Simulation summary

| crystal | space group | theory | net magnetization [μB/atom] |
|---|---|---|---|
| orthorhombic VNbO4 | Cmmm, #65 | r2SCAN+U | 0.00 |
| monoclinic Tl2CN2 | C2/m, #12 | r²SCAN | 0.00 |